Simulation summary

We ran PBEsol + Landauer transport on nitrogen as an impurity at the asymmetrical 52.2° (3 -4 0)//(2 -11 10) boundary (Σ = 75) in b.c.c. molybdenum (lowest arrangement found, 1.34 solute atoms per nm²) (remark: the same calculation in r2SCAN missed its lab check on pure metals' clean boundaries) and found that its specific resistance added to the clean boundary's is 0.059 fΩ m², its specific resistance is 0.965 fΩ m², its mean electron reflection probability (incident from the (3 -4 0) grain) is 54.3 %, its mean electron reflection probability (incident from the (2 -11 10) grain) is 53.6 % and its Landauer conductance per area is 0.5595 ×10¹⁵ S/m².
When Sb on Ga's site in InGaZnO4 (P2/m) (with its cations ordered, net spin 1 μB at charge +1 and 0 μB at charge 0) is calculated with DD-r2SCAN (remark: one charge is never the lowest (negative U)), the mass-weighted displacement ΔQ between the charge states (+1/0) is 3.30 amu^½ Å and the largest displacement of an atom between the charge states (+1/0) is 0.22 Å.
When monoclinic (P21/c) Hf0.5Zr0.5O2 with uncompensated vacancies on 3.12% of the O sites (clamped to the polar phase's (001) plane at 0% biaxial strain, in its own lowest orientation, one quasi-random Hf16Zr16O62 cell) is calculated with DFT (r2SCAN) (remark: not checked against measurements), the shortest edge of the pseudocubic cell is 5.052 Å, the middle edge of the pseudocubic cell is 5.261 Å and the longest edge of the pseudocubic cell is 5.273 Å.
We ran DFT (r2SCAN) on C on N's site next to interstitial O in β-Si3N4 (P63/m) (charge +2, C1 symmetry, atom: the defect's O, with 1 C and 2 Si as neighbours) and found that its single-atom (Einstein) wavenumber (stiffest axis, with all other atoms held) is 817 cm-1, its single-atom (Einstein) wavenumber (middle axis, with all other atoms held) is 565 cm-1 and its single-atom (Einstein) wavenumber (softest axis, with all other atoms held) is 404 cm-1.
We ran r2SCAN on r2SCAN+rVV10 geometries on a surface O atom (bonded to Si, and to Al of the adsorbate; 0.9 Å below the adsorbate-free surface's top heavy atom) beside reacted AlMe2Cl (split into CH3AlCl (on O) and CH3 (on Si)) on amorphous SiO2 after drying, with 1.4 free OH/nm² and exposed, strained Si centers (coverage 0.69 per nm²) (remark: one small patch, and a learned potential made the glass; the surface is metastable, as it has a lower form; other products may be lower) and found that its Bader charge of O (ground state) is -1.62 e and its Bader charge of O (with the core hole, counting its charge) is -0.89 e.
When the reaction Ru(cymene)(chd)* → Ru(cymene)* + chd* on Ru(0001) (chd: 1,3-cyclohexadiene, cymene: p-cymene) is calculated with optB88-vdW//rev-vdW-DF2 (remark: this method puts whole depositions too far uphill), the reaction energy (each species adsorbed separately) is -2.50 eV.
When a Si atom (bonded to 3 N at 1.73 to 1.76 Å and 1 Si at 2.38 Å; 1.5 Å from the defect's centre; 2.7 Å into the amorphous Si4O5N2 from the interface) at an O vacancy (charge 0; 1.3 Å into the amorphous Si4O5N2 from the interface) in a stack of Si(001)–Si4O5N2 interface is calculated with HSE06 ΔSCF (remark: atoms' shifts narrowly missed their lab check; one small model of the interface; the frozen core made Si's shifts 12% too large in test molecules), the core-level Si 2p binding-energy shift (relative to the same atom without the defect) is -0.82 eV.
When a short-circuited RhAl/PbTiO3/RhAl (001) heterostructure with Rh-terminated RhAl and with PbTiO3 in the tetragonal P4mm phase (17 cation planes thick, ending in TiO2, CsCl-type RhAl strained to fit the film, abrupt single-domain model) is calculated with LDA on r2SCAN+rVV10 geometries (remark: the same calculation in r2SCAN+rVV10 missed its lab check; the electrode is strained by up to 7.8%; carriers spilled into the film in r2SCAN+rVV10, so barriers and fields reflect a pinned band edge, not the interface; includes any change in the interface's bonding), the change in the electron barrier on polarization switching (pointing away from the electrode minus toward it) is 0.91 eV.
We ran r2SCAN on r2SCAN+rVV10 geometries on a surface O atom (bonded to H and Al, and to Si of the adsorbate; 0.2 Å below the adsorbate-free surface's top heavy atom) beside intact adsorbed SiF4 on amorphous Al2O3 bearing 7.2 OH groups per square nanometer (coverage 0.90 per nm²) (remark: one small patch, and a learned potential made the glass; the surface is metastable, as it has a lower form; a bond of the surface opens) and found that its Bader charge of O (ground state) is -1.52 e and its Bader charge of O (with the core hole, counting its charge) is -0.93 e.
When AlH2(hfac)* on Rh(111) (hfac: hexafluoroacetylacetonate) is calculated with detailed balance with unit sticking on optB88-vdW//rev-vdW-DF2 (remark: the same calculation in rev-vdW-DF2 missed its lab check on binding energies; some starts fell apart, so it may be short-lived), the log10 of the desorption rate constant in s⁻¹ (200 °C) is -12.1, the log10 of the desorption rate constant in s⁻¹ (300 °C) is -6.6 and the log10 of the desorption rate constant in s⁻¹ (400 °C) is -2.8.
When YPdIn (P-62m) (r2SCAN structure) is calculated with HSE06 + Boltzmann transport with a constant relaxation time (remark: the same calculation in r2SCAN missed its lab check on Hall coefficients for a constant mean free path; may not be converged; so anisotropic that a polycrystal's value can lie far from the mean), the ordinary weak-field Hall coefficient at 295 K (negative if electron-like) (field along a) is 1.60 ×10⁻¹⁰ m³/C, the ordinary weak-field Hall coefficient at 295 K (negative if electron-like) (field along c) is 14.4 ×10⁻¹⁰ m³/C and the ordinary weak-field Hall coefficient at 295 K (negative if electron-like) (averaged over directions) is 5.85 ×10⁻¹⁰ m³/C.
When a two-atom system of uncharged V and Rh in free space (lowest electronic state found, relative to the separate atoms) is calculated with scalar-relativistic PBE0 (remark: not checked against measurements), the interaction energy (1.2 Å apart) is 34.63 eV, the interaction energy (1.3 Å apart) is 18.65 eV, the interaction energy (1.4 Å apart) is 8.880 eV, the interaction energy (1.5 Å apart) is 3.165 eV, the interaction energy (1.6 Å apart) is -0.051 eV and the interaction energy (1.8 Å apart) is -2.546 eV.
We ran harmonic transition-state theory on rev-vdW-DF2 on CH3C(CH2)OH* → CH3C(CH)OH* + H* on Al/Co-terminated CoAl(110) (remark: this method missed its lab check on barriers) and found that its log10 of the forward rate constant in s⁻¹ (200 °C) is 11.7, its log10 of the forward rate constant in s⁻¹ (300 °C) is 12.0, its log10 of the forward rate constant in s⁻¹ (400 °C) is 12.2, its log10 of the backward rate constant in s⁻¹ (300 °C, per site at unit coverages) is 7.8 and its log10 of the reaction probability per collision from the gas (300 °C) is 0.0.
When HfCl4 adsorbed on a full inhibitor layer of ethanethiol (bound by EtSH + OH* → C2H5S* + H2O; 3.3 per nm²) on amorphous HfO2 surface bearing 6.7 OH groups per nm² (1.19 nm² cell) is calculated with transition-state theory on ωB97M-V//r2SCAN+rVV10 (remark: not checked against measurements; one patch of a glass that a learned potential made; with estimated vibrations), the Arrhenius activation energy of molecular desorption (250 °C) is 1.61 eV, the log10 of the rate constant of molecular desorption in s⁻¹ (150 °C) is -0.9, the log10 of the rate constant of molecular desorption in s⁻¹ (250 °C) is 2.7 and the log10 of the rate constant of molecular desorption in s⁻¹ (350 °C) is 5.2.
When a two-atom system of uncharged Fe and Ir in free space (lowest electronic state found, head-on collision, by centre-of-mass energy) is calculated with scalar-relativistic LDA (remark: not checked against measurements), the distance of closest approach (at 300 eV) is 0.851 Å, the distance of closest approach (at 1000 eV) is 0.644 Å and the distance of closest approach (at 3000 eV) is 0.4685 Å.
We ran r2SCAN+rVV10 on the etch step (*Si)SiF3 + HF(g) + H2O(g) → *SiH + H2O(g) + SiF4(g) (HF breaking the last Si-Si back bond, with H2O as the proton's relay; once the site has reacted with 2 HF) on Si(111):H with one H per top Si (1.15 nm² cell) (remark: this method missed its lab check on barriers; a lower path may exist) and found that its activation barrier (from the adsorbed state) is 1.19 eV, its transition-state energy (relative to the separated reactants) is 0.38 eV, its reverse barrier (from the adsorbed products) is 1.91 eV and its overall barrier (largest rise from any state to a later one, desorption included) is 1.19 eV.